Within DD-PBE0 on HSE06 geometries, substitutional Al on the Ga site adjacent to a vacancy on the Ga sublattice (Al_Ga–V_Ga) in GaN (charge -2, spin 1/2, about C1 symmetry, nucleus: Ga with 4 N at 1.92 to 1.96 Å, 1.92 Å from the atom with the most spin) is found to have a quadrupole coupling eQVzz/h of ⁶⁹Ga of 14.2 MHz and a net spin on the atom (in its Voronoi cell) of -0.004 electrons.